Calculated properties

| Formula | Space group | System | Method | Minimum optical phonon frequency ω$_{min}$ at the Γ point (imaginary modes negative) [1/cm] |
|---|---|---|---|---|
| ScGe2TaO6 | Pmm2 | - | MACE-MPA-0 (machine-learned potential) | -240.7 |
| TiO$_{2}$ (titania) | #137 | under 2 GPa | PET-MAD-S 1.6 (machine-learned potential) | -60.85 |
| hcp copper | - | under biaxial strain of -0.8% in the (0001) plane | SevenNet-0 (machine-learned potential) | 99.84 |
| Zn$_{3}$SSe$_{2}$ | #119 | - | DFT (PBE) | 64.01 |